Simulation summary

Calculations on RuAl(110)/SiO₂(0001) coincidence interface (α-quartz, O-terminated), Cl on Ru site (one impurity atom per 1.26 nm², near-coincidence match of 10:6 surface cells, in-plane rotation 0°, misfit accommodated by straining SiO₂ 1.1% and -1%) with RPBE (remark: not checked against measurements; an idealized interface, with no sites tried inside the SiO2; the partner has distorted; the host has moments that may be an artifact; the interface was relaxed in a higher electronic state; the solute relaxes over 1 Å off that site) yield a segregation energy from a substitutional site in bulk RuAl (negative if bound) (most stable site) of -4.84 eV.
With transition-state theory on RPBE with PBEsol's prefactor, we obtain for an isolated Au adatom at the A-type step (square microfacet) of Pt(111) (remark: the same calculation in r2SCAN+rVV10 missed its lab check on barriers) a rate per path of hopping along the step's foot (25 °C) of 130000 s⁻¹, a rate per path of hopping along the step's foot (100 °C) of 3.8e+06 s⁻¹, a rate per path of hopping along the step's foot (250 °C) of 1.8e+08 s⁻¹ and a rate per path of hopping along the step's foot (400 °C) of 1.6e+09 s⁻¹.